Simulation summary

We ran MACE-MPA-0 (machine-learned potential) on Al4NSb3 in I-42m (+4.5% uniaxial deformation along [110], cell otherwise fixed) (remark: without LO-TO splitting) and found that its ω_max(Γ) is 471 cm^-1. We ran PET-MAD-S 1.6 (machine-learned potential) on PbHg3Te4 in P-43m and found that its G_VRH is 4.24 GPa, its modulus of elasticity (Hill average) is 12.22 GPa, its second-order elastic constant C11 is 41.62 GPa, its second-order elastic constant C12 is 32.52 GPa, its second-order elastic constant C44 is 4.04 GPa and its Poisson's ratio (Hill) is 0.443.